Calculated properties

When the band of the scissor of NH2 bonded to Hf and Si (3 modes per cell) at the reacting site after the step N-HfCl3* + N2H4 → N-HfCl2(NHNH2)* + HCl (earlier: HfCl4 binds at N-H and loses Cl as HCl) on (0001) surface of β-Si3N4 bearing 6.0 NH2 and 6.0 NH per square nanometer (A_cell = 1.5 nm²) is calculated with r2SCAN+rVV10 (remark: not checked against measurements; the product may have lower forms), the IR intensity per cell from the dynamic dipole normal to the surface is 39 km/mol.
We ran DFT-PBEsol on the band of the antisymmetric Hf-Cl stretch of Cl bonded to Hf (one mode per cell) at the reacting site after the step Hf-O-H* + HfCl4 → Hf-O-HfCl3* + HCl (earlier: HfCl4 binds at O-H and loses Cl as HCl, then H2O replaces the grafted group's Cl with OH, releasing HCl (three times)) on α-cristobalite SiO2(101) with 4.9 single silanols per nm² (1.6 nm² cell) (remark: not checked against measurements; the product may have lower forms; less sure, as it couples to atoms that were held; rough, from few k-points) and found that its infrared intensity per cell, sum of the two in-plane polarizations is 35 km/mol.
We ran r2SCAN+rVV10 on the band of the Si-H stretch of SiH2 bonded to C and Ge (2 modes per cell) at the reacting site after the step SiH3CH3(g) → SiH2CH3* + H* (at two bonded surface atoms (bare Ge and bare Ge)) on otherwise hydrogen-covered silicon (110) face (A_cell = 1.3 nm²) (remark: not checked against measurements; the product may have lower forms) and found that its IR intensity per cell from the dynamic dipole normal to the surface is 4.3 km/mol.
We ran r2SCAN+rVV10 on the band of the antisymmetric Hf-O stretch of O bonded to three Hf (mixed with the skeletal bend at Hf bonded to seven O; one mode per cell) at the reacting site before the step HfCl3* → HfCl2* + Cl* (earlier: HfCl4 dissociates at its bond to Cl) on bare monoclinic HfO2(-111) (1.3 nm² cell) (remark: not checked against measurements) and found that its IR intensity per cell from the dynamic dipole normal to the surface is 65 km/mol.
When the band of the skeletal bend at N bonded to two C, Ge and Hf (mixed with the skeletal bend at Ge bonded to three Ge and N; rock of CH3 bonded to C; the highest in wavenumber of 3 such; one mode per cell) at the reacting site after the step Hf(NEtMe)4 → Hf(NEtMe)3* + NEtMe* on bare buckled-dimer Ge(100)-p(2×2) surface (A_cell = 1.3 nm²) is calculated with r2SCAN+rVV10 (remark: not checked against measurements; the product may have lower forms), the IR intensity per cell from the dynamic dipole normal to the surface is 0.0 km/mol.
When the band of the O-H stretch of hydrogen-bonded OH bonded to two Al (the higher in wavenumber of 2 such; one mode per cell) at the reacting site before the step O-SiMe3* + AlMe3 → O-AlMe2* + SiMe4 (earlier: SiMe3(NMe2) binds at O-H and loses NMe2 as HNMe2) on hydroxylated α-Al2O3(0001) (15.3 bridging OH/nm²) (A_cell = 1.4 nm²) is calculated with rev-vdW-DF2 (remark: not checked against measurements), the IR intensity per cell from the dynamic dipole normal to the surface is 140 km/mol.
When the band of the umbrella of CH3 bonded to C (4 modes per cell) at the reacting site after the step SiH3(NiPr2) → SiH3* + NiPr2* on bare Mo(110) (1.1 nm² cell) is calculated with DFT-PBEsol (remark: not checked against measurements; the product may have lower forms), the IR intensity per cell from the dynamic dipole normal to the surface is 6.5 km/mol.
When the band of the bend of OH bonded to Ga (mixed with the bend of OH bonded to two Zn; the higher in wavenumber of 2 such; one mode per cell) at the reacting site after the step O-HfCl3* + H2O → O-HfCl2(OH)* + HCl (earlier: HfCl4 binds at O-H and loses Cl as HCl) on OH-terminated amorphous InGaZnO4 (6.9 OH nm⁻²) (A_cell = 1.2 nm²) is calculated with r2SCAN+rVV10 (remark: not checked against measurements; one small patch, and a learned potential made the glass; other bonds also changed, which the equation doesn't show; the product may have lower forms), the IR intensity per cell from the dynamic dipole normal to the surface is 0.9 km/mol.
We ran r2SCAN+rVV10 on the band of the symmetric N-C stretch of CH3 bonded to N (one mode per cell) at the reacting site before the step SiMe3* → SiMe2* + Me* (earlier: SiMe3(NMe2) dissociates at its bond to NMe2) on clean Ru(0001) surface (A_cell = 1.0 nm²) (remark: not checked against measurements) and found that its IR intensity per cell from the dynamic dipole normal to the surface is 4.6 km/mol.
We ran rev-vdW-DF2 on the band of the scissor of CH2 bonded to C and Zn (one mode per cell) at the reacting site before the step ZnEt* → Zn* + Et* (earlier: ZnEt2 dissociates at its bond to Et) on clean Ir(111) surface (A_cell = 1.0 nm²) (remark: not checked against measurements) and found that its IR intensity per cell from the dynamic dipole normal to the surface is 0.8 km/mol.